Simulation summary

pilsenite (Bi4Te3), (10-14) surface plane by r2SCAN+D4 -> surface energy γ 0.46 J/m2
Br4NaNd(110) (P-1, triclinic) by r2SCAN+rVV10 -> surface energy γ 0.28 J/m2
Ge2Pd(101) (Pnnm, orthorhombic) by r2SCAN+rVV10 -> surface energy γ 1.13 J/m2
MnSb2Ti5(210) (I4/mcm, tetragonal) by r²SCAN -> surface energy γ 1.45 J/m2
Zn3Al2Te6 (C2), (10-1) surface by r2SCAN+rVV10 -> surface energy γ 0.52 J/m2
H7Na3Ru(101) (P42/mnm, tetragonal) by r²SCAN -> surface energy γ 0.31 J/m2
NiSnTh(310) (F-43m, cubic), nonmagnetic calculation by r²SCAN -> surface energy γ 1.47 J/m2
CaGe4O12Y2(010) (Cmme, orthorhombic) by r2SCAN+rVV10 (remark: perhaps lowered by a distortion) -> surface energy γ 1.33 J/m2
TmMg3Au2 (Pmc21), (121) surface by r²SCAN -> surface energy γ 1.03 J/m2
InNi2Sc6(111) (Immm, orthorhombic), nonmagnetic calculation by r²SCAN -> surface energy γ 1.42 J/m2
BeGeP2(100) (I-42d, tetragonal) by r²SCAN -> surface energy γ 1.18 J/m2
Ag2HgGeTeSe3 (P1), (011) surface by r2SCAN+rVV10 (remark: perhaps lowered by a distortion) -> surface energy γ 0.40 J/m2
Hf5Sc(11-20) (P-62m, hexagonal) by r²SCAN -> surface energy γ 1.96 J/m2
Cu3Au-type HfIr3(211) by r²SCAN -> surface energy γ 3.04 J/m2
Co7Fe3(105) (P4/mmm, tetragonal) by r²SCAN -> surface energy γ 2.61 J/m2
spinel zinc cobaltite(211), nonmagnetic calculation by r²SCAN (remark: may be polar) -> surface energy γ 2.33 J/m2
As2Be2Mg(10-11) (P-3m1, trigonal) by r²SCAN -> surface energy γ 0.50 J/m2
hafnium carbodiimide (Hf(CN2)2) (Pbcn, orthorhombic), (010) surface plane by r²SCAN -> surface energy γ 0.61 J/m2
hexagonal tricobalt nitride(10-11) by r²SCAN -> surface energy γ 1.77 J/m2
Ga8Tb3(110) (C2/m, monoclinic) by r²SCAN -> surface energy γ 0.92 J/m2
AsBiIn2(100) (P-4m2, tetragonal) by r2SCAN+rVV10 -> surface energy γ 0.50 J/m2
AgCdGaTe3 (Cc), (13-3) surface by r2SCAN+rVV10 -> surface energy γ 0.38 J/m2
AlCuMg14O16(001) (Pmmm, orthorhombic) by r²SCAN (remark: may be polar) -> surface energy γ 1.11 J/m2
Ni3Si (Pm-3m), (211) surface, no spin by r2SCAN+rVV10 -> surface energy γ 2.80 J/m2